Simulation summary

compound	space group	method	result
Ba3Bi(BO3)3	R-3	r²SCAN	average volume of barium atoms by Bader partitioning 23.7 Å³; average volume of bismuth atoms by Bader partitioning 17.8 Å³; average volume of boron atoms by Bader partitioning 1.6 Å³; average volume of oxygen atoms by Bader partitioning 15.7 Å³
tetragonal CaFeP	P4/nmm, No. 129	r2SCAN+rVV10	Vzz at the Ca nucleus -0.10 ×10²¹ V/m²; electric field gradient asymmetry η at the calcium nucleus 0.00; size of the Ca NMR quadrupolar coupling CQ 0.099 MHz; highest Ca NQR frequency 0.021 MHz; Vzz at the Fe nucleus -0.76 ×10²¹ V/m²; electric field gradient asymmetry η at the iron nucleus 0.00
cubic Mn2RuAl	F-43m, No. 216	r²SCAN	CIELAB lightness 78; a* value -1; CIELAB b* -1; chroma (C*ab) 2
Ba2Au4Zn3Ga	P-4m2	r²SCAN	G-modulus 14.5 GPa; Young's modulus 40.7 GPa; Poisson's coefficient ν 0.40; mass per unit volume 9.72 g/cm³; bulk modulus B 66.0 GPa; universal anisotropic index 4.9